Calculated properties

Hf4ZrS4Se6 in Cm was studied in HSE06+D3(BJ), where its calculated band gap equals 1.27 eV.